DFT results

crystal & symmetry & case & functional & remark & result \\
\hline
hexagonal GeO$_2$ & - & H–Y defect pair (H$_{\mathrm{i}}$–Y$_{\mathrm{Ge}}$) & PBE0 & Y_Ge can rearrange into a lower defect & pair binding energy (Y$_{\mathrm{Ge}}^{×}$ + H$_{\mathrm{i}}^{•}$ -> (Y$_{\mathrm{Ge}}$–H$_{\mathrm{i}}$)$^{•}$, positive means attraction) 1.06 eV; pair binding energy (Y$_{\mathrm{Ge}}$′ + H$_{\mathrm{i}}^{•}$ -> (Y$_{\mathrm{Ge}}$–H$_{\mathrm{i}}$)$^{×}$, positive means attraction) 1.55 eV \\
beta-Ga$_2$O$_3$ & - & vacancy–In defect pair (V$_{\mathrm{Ga}}$–In$_{\mathrm{Ga}}$) & HSE06 & In_Ga–v_Ga(-3) may not be converged; In_Ga–v_Ga can rearrange into a lower defect; v_Ga can rearrange into a lower defect & pair binding energy (E$_F$ at the CBM, positive means attraction) 0.00 eV \\
α-GaN & - & vacancy–Mg defect pair (V$_{\mathrm{Ga}}$–Mg$_{\mathrm{Ga}}$) & HSE06 & Mg_Ga–v_Ga(+2) can rearrange into a lower defect; the host may rearrange around Mg_Ga–v_Ga(+2); Mg_Ga–v_Ga can rearrange into a lower defect & pair binding energy (Mg$_{\mathrm{Ga}}^{×}$ + V$_{\mathrm{Ga}}^{•}$ + h⁺ -> (Mg$_{\mathrm{Ga}}$–V$_{\mathrm{Ga}}$)$^{••}$, positive means attraction) 1.93 eV \\
CaF2 & Fm-3m & La on Ca's site next to interstitial F & r2SCAN & the host may rearrange around La_Ca–F_i(-1) & pair binding energy (La$_{\mathrm{Ca}}^{×}$ + F$_{\mathrm{i}}$′ -> (La$_{\mathrm{Ca}}$–F$_{\mathrm{i}}$)′, positive means attraction) 0.41 eV \\
HfO2 & Pca21 & La on Hf's site next to Zr on Hf's site & HSE06 & the host may rearrange around La_Hf–Zr_Hf(+2); the host may rearrange around La_Hf(+2) & pair binding energy (La$_{\mathrm{Hf}}^{••}$ + Zr$_{\mathrm{Hf}}^{×}$ -> (La$_{\mathrm{Hf}}$–Zr$_{\mathrm{Hf}}$)$^{••}$, positive means attraction) 0.01 eV \\
corundum (Al$_2$O$_3$) & - & vacancy–Y defect pair (V$_{\mathrm{O}}$–Y$_{\mathrm{Al}}$) & HSE06 & a lower state of Y_Al–v_O(+3) may be missing & pair binding energy (E$_F$ at the VBM, positive means attraction) 0.79 eV \\
2H-WSe$_2$ & - & selenium divacancy (V$_{\mathrm{Se}}$–V$_{\mathrm{Se}}$) & HSE06 & - & pair binding energy (V$_{\mathrm{Se}}^{×}$ + V$_{\mathrm{Se}}^{×}$ -> (V$_{\mathrm{Se}}$–V$_{\mathrm{Se}}$)$^{×}$, positive means attraction) 0.52 eV; pair binding energy (V$_{\mathrm{Se}}$′ + V$_{\mathrm{Se}}^{×}$ -> (V$_{\mathrm{Se}}$–V$_{\mathrm{Se}}$)′, positive means attraction) 0.60 eV \\
alpha-quartz SiO$_2$ & P3$_2$21, trigonal & Zr–C defect pair (Zr$_{\mathrm{Si}}$–C$_{\mathrm{O}}$) & HSE06 & C_O–Zr_Si(-1) has rearranged away from the named sites & pair binding energy (C$_{\mathrm{O}}$′ + Zr$_{\mathrm{Si}}^{×}$ -> (C$_{\mathrm{O}}$–Zr$_{\mathrm{Si}}$)′, positive means attraction) 0.52 eV \\